A La atom occupying a Hf lattice site complexed with an O vacancy in monoclinic HfO2 (P2_1/c, monoclinic) (charge +2, spin 1/2, on the O site with 3 Hf at a mean 2.08 Å, about C1 symmetry, nucleus: O with 3 Hf at 2.04 to 2.14 Å, 2.77 Å from the atom with the most spin) was studied in HSE06, where its oxygen-17 hyperfine interaction tensor eigenvalue closest to zero equals 0.16 MHz, its intermediate-magnitude principal value of the ¹⁷O hyperfine tensor equals 0.40 MHz, its ¹⁷O principal hyperfine coupling constant (largest in magnitude) equals -19.6 MHz and its core contribution to the ¹⁷O Fermi contact term equals 5.48 MHz.
A C atom occupying an Al lattice site in alpha-Al2O3 (R-3c, rhombohedral) (charge +3, spin 1, about C1 symmetry, nucleus: O with 4 Al at 1.88 to 2.05 Å, 2.41 Å from the atom with the most spin) was studied in HSE06, where its oxygen-17 hyperfine interaction tensor eigenvalue closest to zero equals 2.01 MHz, its intermediate-magnitude principal value of the ¹⁷O hyperfine tensor equals 2.20 MHz, its ¹⁷O principal hyperfine coupling constant (largest in magnitude) equals -49.3 MHz and its core contribution to the ¹⁷O Fermi contact term equals 14.3 MHz.
Within HSE06, a Mg atom occupying a Si lattice site complexed with an O vacancy in α-quartz SiO2 (charge -1, spin 1/2, about C1 symmetry, nucleus: O with 2 Si at 1.61 to 1.62 Å, 1.62 Å from the atom with the most spin) is found to have an oxygen-17 hyperfine interaction tensor eigenvalue closest to zero of -31.5 MHz, an intermediate-magnitude principal value of the ¹⁷O hyperfine tensor of -32.4 MHz, a ¹⁷O principal hyperfine coupling constant (largest in magnitude) of -70.0 MHz and a core contribution to the ¹⁷O Fermi contact term of 9.48 MHz.
Within HSE06, Ti on Hf's site in HfZrO4 (Pc) (polar orthorhombic phase, Hf and Zr in alternate (001) planes, charge +1, spin 1/2, about C1 symmetry, nucleus: O with 1 Ti at 1.89 Å, 1 Zr at 2.25 Å and 1 Hf at 2.52 Å, 2.29 Å from the atom with the most spin) (remark: a lower, rearranged state exists) is found to have an oxygen-17 hyperfine interaction tensor eigenvalue closest to zero of 14.3 MHz, an intermediate-magnitude principal value of the ¹⁷O hyperfine tensor of 15.5 MHz, a ¹⁷O principal hyperfine coupling constant (largest in magnitude) of -160 MHz and a core contribution to the ¹⁷O Fermi contact term of 51.4 MHz.